Computed values

1. amorphous InGaZnO_x (In/Ga/Zn molar ratio 1/1/4), Zn atom (bonded to 4 O; 3.72 Å from the defect) at interstitial H (charge +1; as a hydroxyl; nearest metals Ga at 2.4 Å, Zn at 2.6 Å, In at 2.6 Å, Ga at 3.1 Å and Ga at 3.5 Å): HSE06 on r²SCAN geometries (remark: such values missed their lab check; a learned potential made the glass; the sign means little, as η is near 1) C_Q(⁶⁷Zn) -23.0 MHz
2. amorphous In-Zn oxide (In:Zn = 1:5), Zn atom (bonded to 3 O; to 4 O without the defect; 3.06 Å from the defect) at an O vacancy holding one H (charge -1; as H on metal; the missing O was bonded to 1 In and 3 Zn; nearest metals Zn at 1.8 Å, Zn at 2.2 Å, In at 2.3 Å, Zn at 2.5 Å and Zn at 3.1 Å): LAK on r²SCAN geometries (remark: such values missed their lab check; a learned potential made the glass; it may ionize in a larger cell; metals trap two of the electrons, and in HSE06 such forms are almost never as stable as charge +1) C_Q(⁶⁷Zn) 43.8 MHz
3. amorphous InGaZnO_x (In/Ga/Zn molar ratio 1/3/6), Zn atom (bonded to 4 O; 2.45 Å from the defect) at interstitial H (charge -1; as a hydroxyl; nearest metals Zn at 2.4 Å, Zn at 2.7 Å, In at 2.7 Å, In at 2.7 Å and In at 2.8 Å): HSE06 on r²SCAN geometries (remark: such values missed their lab check; a learned potential made the glass; metals trap two of the electrons, and in HSE06 such forms are almost never as stable as charge +1; includes a lasting rearrangement of the glass; the sign means little, as η is near 1) C_Q(⁶⁷Zn) 20.9 MHz
4. non-crystalline InGaZnO$_4$, Zn atom (neighbours O at 1.90, 1.91 and 2.03 Å; H at 1.80 Å; nearest metal Ga at 3.07 Å; 1.8 Å from the defect) at an O vacancy holding one H (charge +1; as H on metal; the missing O was bonded to 1 In, 1 Ga and 1 Zn; nearest metals Zn at 1.9 Å, Ga at 2.0 Å, In at 2.2 Å, Ga at 2.6 Å and Ga at 2.9 Å): r2SCAN meta-GGA (remark: such values missed their lab check; a learned potential made the glass) C_Q(⁶⁷Zn) 19.5 MHz, quadrupolar asymmetry 0.82